compound	symmetry	system	functional	remark	surface energy γ [J m-2]	observed
Rh4NiIn5	P4/mmm	(110) surface, 6.6 Å film	HSE06	doubtful: it includes the strain energy of another functional's geometry	1.25	-
ZnSe	R3m	(11-20) surface, 9.9 Å film	LDA	doubtful: it includes the strain energy of another functional's geometry	0.47	ZnSe (F-43m): surface energy = 0.6 J/m² ((110) face, fracture energy, fracture experiments)
MgSnN₂	I4̄2d	(110)-oriented surface, 6.8 Å film	TPSS	doubtful: it includes the strain energy of another functional's geometry	1.67	-
Ti₂Pd₂Ag	P4/mbm	(100)-oriented surface, 7.4 Å film	EAM (force field)	-	1.23	-